Calculated properties

1. BiIn2Pd8 (C2/m): r2SCAN meta-GGA number of 4d electrons per palladium atom in filled states 9.4, band center ε_4d − EF of occupied Pd states -2.68 eV, number of 5s electrons per indium atom in filled states 1.1, band center ε_5s − EF of occupied In states -6.44 eV, number of 5p electrons per indium atom in filled states 2.0, band center ε_5p − EF of occupied In states -3.68 eV
2. C7H6ClFN2S (P-1): r²SCAN+rVV10 EFG tensor eigenvalue Vzz for S 21.5 ×10²¹ V/m², EFG asymmetry parameter η at the S site 0.42, magnitude of the S quadrupole coupling constant 36.1 MHz, highest nuclear quadrupole resonance frequency of sulfur 18.6 MHz, EFG tensor eigenvalue Vzz for Cl 36.2 ×10²¹ V/m², EFG asymmetry parameter η at the Cl site 0.10
3. tellurium (C2/m): r²SCAN+rVV10 Im ε_inter at ħω = 0.5 eV 315, Im ε_inter at ħω = 0.75 eV 217, Im ε_inter at ħω = 1 eV 127, Im ε_inter at ħω = 1.25 eV 59, Im ε_inter at ħω = 1.5 eV 28, Im ε_inter at ħω = 2 eV 9.0
4. CoSi64 (P-43m): r2SCAN meta-GGA calculated energy gap 0.00 eV